DFT results

[r²SCAN] YCuO3 (Pbcm), (111) surface, ending in O over CuO2: outward displacement of the outermost O atoms relative to the slab centre = -0.12 Å
[r²SCAN] PdAg2S (Cmcm), (100) surface, ending in Ag over PdS: outward displacement of the outermost Ag atoms relative to the slab centre = -0.29 Å
[r²SCAN] (101)-oriented zircon-type YbVO4 surface, Yb termination above 2 O: outward displacement of the outermost Yb atoms relative to the slab centre = -0.37 Å
[r²SCAN] cubic SrMoO3 (Pm-3m), (210) surface, ending in half a plane of SrO over MoO2: outward displacement of the outermost Sr atoms relative to the slab centre = -0.28 Å, outward displacement of the outermost O atoms relative to the slab centre = -0.12 Å
[r²SCAN] cobalt aluminum silicide (Co6Al5Si) (#65), (010) face, Co2Al2 termination above Co2AlSi: outward displacement of the outermost Co atoms relative to the slab centre = -0.07 Å, outward displacement of the outermost Al atoms relative to the slab centre = 0.05 Å
[r2SCAN+rVV10] (101)-oriented USbTe surface (#129), Te termination above Sb: outward displacement of the outermost Te atoms relative to the slab centre = 0.07 Å
[r²SCAN] hafnium nickel phosphide (Hf2NiP) (#11), (100) face, P termination above Hf: outward displacement of the outermost P atoms relative to the slab centre = -0.07 Å
[r²SCAN] scandium ruthenium rhodium germanide (Sc3RuRh2Ge3) (#38), (010) face, Sc termination above Ge: outward displacement of the outermost Sc atoms relative to the slab centre = -0.16 Å
[r²SCAN] thallium iron sulfide (TlFe2S2) (#63), (011) face, S termination above S and Tl2Fe4: outward displacement of the outermost S atoms relative to the slab centre = 0.30 Å
[r2SCAN+U] barium manganese iridium oxide (BaMnIrO6) (#149), (0001) face, half a layer of Ba termination above 3 O: outward displacement of the outermost Ba atoms relative to the slab centre = -0.44 Å
[r2SCAN+rVV10] cadmium tin arsenide (CdSn2As2) (#166), (01-12) face, Sn termination above As: outward displacement of the outermost Sn atoms relative to the slab centre = -0.17 Å
[r²SCAN] (101)-oriented Y2Sc4Ge3O2 surface (#139), ScO termination above Y: outward displacement of the outermost O atoms relative to the slab centre = -0.05 Å, outward displacement of the outermost Sc atoms relative to the slab centre = -0.07 Å